DFT-r2SCAN predicts that a (001)-oriented Er2RuIn surface in P4/mmm (outermost layer In, subsurface Er and, on the other side, outermost layer Er, subsurface Ru) has an average surface energy of 1.08 J/m² and an isotropic part of the mean tensile surface stress of 1.1 N/m.
DFT-r2SCAN gives a (111)-oriented UAu2In surface in Fm-3m (outermost layer In, subsurface Au and, on the other side, outermost layer Au, subsurface U) an average surface energy of 1.16 J/m² and an isotropic part of the mean tensile surface stress of 1.0 N/m.
r²SCAN+rVV10 gives a (110)-oriented La2Bi surface in I4/mmm (outermost layer La, subsurface LaBi and, on the other side, outermost layer LaBi, subsurface La) an average surface energy of 0.93 J/m² and an isotropic part of the mean tensile surface stress of 0.8 N/m.
DFT-r2SCAN gives a (10-11)-oriented Ir3Se8 surface in R-3 (outermost layer a half-occupied layer of Se, subsurface Ir and, on the other side, outermost layer a half-occupied layer of Se, subsurface 2 Se and 2 Ir) an average surface energy of 0.79 J/m² and an isotropic part of the mean tensile surface stress of 1.2 N/m.
DFT-r2SCAN predicts that a (011)-oriented Ba6Ge5N2 surface in Pmmn (outermost layer Ge, subsurface Ba (out of BaGe) and Ge and, on the other side, outermost layer Ba, subsurface Ge (out of BaGe) and Ge) has an average surface energy of 0.66 J/m² and an isotropic part of the mean tensile surface stress of 0.5 N/m.
DFT-r2SCAN predicts that a (001)-oriented Cs5Cd2Tl11 surface in Amm2 (outermost layer Tl, subsurface Tl, 2 Tl, 2 Tl (out of CsTl2) and 2 Cd and, on the other side, outermost layer Cs (out of CsTl2), subsurface 2 Cs, Tl, 2 Tl, 2 Cs and 2 Tl) has an average surface energy of 0.37 J/m² and an isotropic part of the mean tensile surface stress of 0.1 N/m.
DFT-r2SCAN gives the (011) surface of Y2CuGe6 in Amm2 (ending in half a plane of Ge over Ge and Ge and, on the other side, ending in half a plane of Ge over Y, Ge and Ge) an average surface energy of 0.91 J/m² and an isotropic part of the mean tensile surface stress of 1.0 N/m.
DFT-r2SCAN gives the (111) surface of Heusler ScPd2In in Fm-3m (ending in Pd over In and, on the other side, ending in Sc over Pd) an average surface energy of 1.46 J/m² and an isotropic part of the mean tensile surface stress of 1.3 N/m.